Relaxed structures from a DFT study of Nb on Ga's site in GaP (F-43m)

They can include metastable forms, forms that only their symmetry keeps from distorting, and reference structures, such as a clean host or a free molecule. Many lattices were held, and may come from another functional. Learned potentials proposed many of the starting structures, and made any amorphous part.

A supercell with the defect (107 Ga, 1 Nb and 108 P atoms, charge +1, net moment 1 μB), relaxed in HSE06:
216
Lattice="0 0 16.3558 0 16.3559 0 -16.3559 0 0" pbc="T T T"
Ga -10.894 0 0
Ga -5.462 0 0
Ga -8.178 2.728 0
Ga -2.746 2.747 0.027
Ga -5.453 5.453 0.003
Ga 0 5.463 0
Ga -13.628 8.178 0
Ga -8.178 8.178 0
Ga -2.728 8.178 0
Ga -10.902 10.902 0.003
Ga 0 10.893 0
Ga -13.609 13.609 0.027
Ga -8.178 13.628 0
Nb -16.35 16.349 0.008
P -14.967 1.39 1.42
P -9.539 1.363 1.364
P -4.098 1.362 1.365
P -12.267 4.089 1.368
P -6.816 4.09 1.362
P -1.362 4.098 1.365
P -14.992 6.817 1.363
P -9.541 6.814 1.363
P -4.09 6.816 1.362
P -12.266 9.539 1.363
P -6.814 9.542 1.363
P -1.363 9.539 1.364
P -14.995 12.258 1.366
P -9.54 12.266 1.363
P -4.089 12.267 1.368
P -12.259 14.995 1.366
P -6.817 14.992 1.364
P -1.389 14.966 1.421
Ga -8.178 0 2.728
Ga -10.899 2.723 2.728
Ga -5.459 2.733 2.731
Ga -13.632 5.457 2.728
Ga -8.178 5.454 2.727
Ga -2.733 5.46 2.731
Ga -10.902 8.178 2.727
Ga -5.454 8.178 2.727
Ga 0 8.178 2.728
Ga -13.623 10.896 2.732
Ga -8.178 10.902 2.727
Ga -2.723 10.899 2.728
Ga -10.896 13.623 2.732
Ga -5.457 13.632 2.728
Ga -2.761 0.024 2.767
Ga -0.024 2.761 2.767
Ga -16.334 13.594 2.768
Ga -13.595 16.334 2.768
P -12.255 1.367 4.106
P -6.816 1.363 4.09
P -1.367 1.367 4.107
P -14.989 4.101 4.105
P -9.541 4.09 4.088
P -4.091 4.091 4.09
P -12.266 6.815 4.088
P -6.816 6.816 4.088
P -1.363 6.816 4.09
P -14.992 9.539 4.09
P -9.54 9.54 4.088
P -4.09 9.541 4.088
P -12.265 12.265 4.091
P -6.815 12.266 4.088
P -1.367 12.254 4.106
P -14.989 14.989 4.106
P -9.539 14.992 4.09
P -4.1 14.989 4.105
Ga -5.461 0.004 5.462
Ga 0 0 5.465
Ga -13.628 2.727 5.463
Ga -8.178 2.728 5.452
Ga -2.735 2.735 5.465
Ga -10.902 5.454 5.452
Ga -5.455 5.455 5.454
Ga -0.004 5.461 5.462
Ga -13.627 8.178 5.452
Ga -8.178 8.178 5.453
Ga -2.728 8.178 5.452
Ga -16.351 10.894 5.463
Ga -10.901 10.901 5.454
Ga -5.454 10.902 5.452
Ga -13.621 13.621 5.465
Ga -8.178 13.627 5.452
Ga -2.727 13.628 5.463
Ga -10.894 16.351 5.463
P -14.992 1.364 6.819
P -9.537 1.365 6.817
P -4.093 1.365 6.819
P -12.264 4.092 6.816
P -6.816 4.091 6.814
P -1.365 4.093 6.819
P -14.991 6.819 6.817
P -9.541 6.815 6.815
P -4.091 6.816 6.814
P -12.265 9.54 6.814
P -6.816 9.541 6.815
P -1.365 9.536 6.817
P -14.991 12.263 6.819
P -9.539 12.265 6.814
P -4.092 12.264 6.816
P -12.263 14.991 6.819
P -6.819 14.991 6.817
P -1.364 14.992 6.819
Ga -13.626 0 8.178
Ga -8.177 0 8.178
Ga -2.73 0 8.178
Ga -10.899 2.729 8.177
Ga -5.456 2.729 8.179
Ga 0 2.73 8.178
Ga -13.627 5.456 8.177
Ga -8.178 5.454 8.178
Ga -2.729 5.456 8.179
Ga -10.902 8.178 8.178
Ga -5.454 8.178 8.178
Ga 0 8.177 8.178
Ga -13.626 10.9 8.179
Ga -8.178 10.902 8.178
Ga -2.729 10.899 8.176
Ga -10.899 13.626 8.179
Ga -5.456 13.627 8.177
Ga 0 13.626 8.178
P -12.263 1.365 9.536
P -6.818 1.365 9.54
P -1.364 1.364 9.537
P -14.992 4.093 9.536
P -9.54 4.091 9.541
P -4.092 4.092 9.54
P -12.265 6.816 9.541
P -6.816 6.816 9.541
P -1.365 6.819 9.539
P -14.991 9.537 9.539
P -9.541 9.541 9.541
P -4.091 9.54 9.541
P -12.264 12.264 9.54
P -6.816 12.265 9.541
P -1.365 12.263 9.536
P -14.992 14.992 9.537
P -9.537 14.991 9.539
P -4.093 14.992 9.536
Ga -10.895 0.004 10.893
Ga 0 0 10.891
Ga -13.621 2.735 10.891
Ga -8.178 2.728 10.903
Ga -2.727 2.728 10.894
Ga -16.352 5.461 10.894
Ga -10.901 5.455 10.902
Ga -5.454 5.454 10.904
Ga -13.627 8.178 10.903
Ga -8.178 8.178 10.903
Ga -2.729 8.178 10.903
Ga -10.902 10.902 10.904
Ga -5.455 10.901 10.902
Ga -0.004 10.895 10.893
Ga -13.629 13.628 10.893
Ga -8.178 13.628 10.904
Ga -2.735 13.621 10.891
Ga -5.46 16.352 10.895
P -14.989 1.368 12.249
P -1.368 14.989 12.249
P -9.54 1.364 12.266
P -4.099 1.367 12.252
P -12.265 4.091 12.265
P -6.815 4.09 12.268
P -1.367 4.1 12.252
P -14.993 6.817 12.265
P -9.54 6.816 12.267
P -4.09 6.815 12.267
P -12.266 9.542 12.268
P -6.816 9.54 12.267
P -1.364 9.54 12.265
P -14.989 12.255 12.25
P -9.541 12.266 12.268
P -4.091 12.265 12.265
P -12.256 14.989 12.251
P -6.816 14.993 12.266
Ga -13.595 0.025 13.588
Ga -8.178 0 13.627
Ga -10.896 2.733 13.624
Ga -5.456 2.724 13.628
Ga -16.333 2.76 13.591
Ga -13.623 5.46 13.624
Ga -8.177 5.454 13.629
Ga -2.724 5.457 13.627
Ga -10.902 8.179 13.629
Ga -5.454 8.177 13.629
Ga 0 8.178 13.627
Ga -13.633 10.899 13.628
Ga -8.178 10.902 13.629
Ga -2.733 10.896 13.624
Ga -10.899 13.632 13.628
Ga -5.46 13.624 13.624
Ga -0.025 13.595 13.587
Ga -2.758 16.334 13.591
P -1.378 1.38 14.941
P -14.971 14.97 14.931
P -12.258 1.362 14.99
P -6.817 1.363 14.992
P -14.995 4.099 14.99
P -9.54 4.09 14.993
P -4.087 4.087 14.987
P -12.265 6.816 14.993
P -6.814 6.814 14.993
P -1.363 6.817 14.992
P -14.993 9.539 14.992
P -9.541 9.542 14.993
P -4.091 9.54 14.993
P -12.268 12.268 14.988
P -6.816 12.266 14.993
P -1.362 12.258 14.99
P -9.539 14.993 14.992
P -4.098 14.995 14.99
Ga -13.607 2.749 16.327
Ga -2.749 13.607 16.327
Ga -10.902 5.454 16.353
Ga -5.454 10.902 16.353
